First-principles data

•N≡Ga3 dangling bond with an added F, near the interface of SiO₂ on polar-face GaN, interface 2 (SiO₂ on N-polar GaN(0001̄)), 1.1 Å into the GaN
functional: r²SCAN
remark: one site in one model; the site was built around H, so may be tight; a lower structure may be missing; a nearby site is lower; a lower state of another sort isn't counted; not checked against measurements
energy gain on capture of a free F atom (positive if bound) without change of the charge state 0: 1.61 eV
Eb vs. free F atom (EF = EV of GaN, positive when bound): 1.61 eV

an O vacancy with added F near the interface of Hf0.5Zr0.5O2/SiO2 on Si(001), 0.1 Å into the amorphous SiO2 from interface 2, the first interface of SiO2 with Hf0.5Zr0.5O2
functional: r²SCAN
remark: one site in one model; not checked against measurements
energy gain on capture of a free F atom (positive if bound) without change of the charge state +1: 7.13 eV
F detachment energy to a free atom (electron chemical potential at the Si valence band top, positive if bound): 6.47 eV
energy gained on binding a free fluorine atom when the Fermi level lies at silicon mid-gap: 6.85 eV
Eb vs. free F atom (EF = EC of Si, positive if bound): 7.12 eV